Simulation summary

compound  space group  case  functional  remark  E_f [eV]
EuSn₃  P4/mmm  neutral interstitial Eu (Euᵢ), Eu-rich case, periodic cell with 32 atoms  DFT-r2SCAN  doubtful: it includes the strain energy of another functional's geometry  1.16
TiCoSi  P31m  neutral Si vacancy defect (Vac_Si) (next to 3 Co and 6 Ti), 27 atoms per supercell, pure elements as reference  DFT-PBE  -  3.34
TiHfCN  R3m  neutral C vacancy defect (Vac_C), 64 atoms per supercell, pure elements as reference  DFT-r2SCAN  doubtful  2.04
monoclinic Ag₂CO₃  -  neutral Ag vacancy defect (Vac_Ag), 36 atoms per supercell, pure elements as reference  SevenNet-0 (machine-learned potential)  -  0.12
ordered Ga₀.₅Al₀.₅Sb₀.₅As₀.₅  R3m  neutral interstitial Al (Alᵢ), 28 atoms per supercell, pure elements as reference  DFT-PBEsol  -  1.97
SiO₂  P6₃22  neutral O vacancy defect (Vac_O) (site 2 of 2), Si-rich case, periodic cell with 36 atoms  PET-OMAD-S (machine-learned potential)  -  1.12
GeSiCSn  P6₃mc  neutral Sn-on-Si antisite defect (Sn_Si), 32 atoms per supercell, pure elements as reference  MS2  doubtful: it includes the strain energy of another functional's geometry  1.37
NbW2S6  -  neutral S-on-W antisite (site 1 of 2) in a sheet, 27-atom cell, from the pure elements  DFT-PBEsol  -  4.82
YNiSb  F4̄3m  neutral Sb vacancy defect (Vac_Sb), 24 atoms per supercell, pure elements as reference  DFT-r2SCAN  -  4.62
CaCuO2  P4/mmm  neutral Ca vacancy, 32-atom cell, from the pure elements  SevenNet-0 (machine-learned potential)  -  6.66
TaMoN₂  P3̄m1  neutral Mo vacancy defect (Vac_Mo), 36 atoms per supercell, pure elements as reference  LAK  doubtful: it includes the strain energy of another functional's geometry  -0.26
ScInGa₂Se₆  P3̄m1  neutral Ga-on-Sc antisite defect (Ga_Sc), 40 atoms per supercell, pure elements as reference  MACE-MPA-0 (machine-learned potential)  -  1.49
Au₂P₃  C2/m  neutral P vacancy defect (Vac_P) (3-fold site), Au-rich case, periodic cell with 30 atoms  LAK  doubtful: it includes the strain energy of another functional's geometry  1.57
cubic AlSb  -  neutral Al vacancy defect (Vac_Al), Sb-rich case, periodic cell with 32 atoms  DFT-PBE  -  2.39
In₅GaPAs₅  P3m1  neutral As vacancy defect (Vac_As) (site 5 of 5), 36 atoms per supercell, pure elements as reference  DFT-PBEsol  -  2.34
TaNbC  C2/m  neutral Ta-on-Nb antisite, under +1.5% of biaxial strain in the (11-20) plane, 24-atom cell, from the pure elements  PW91  doubtful: it includes the strain energy of another functional's geometry  -0.15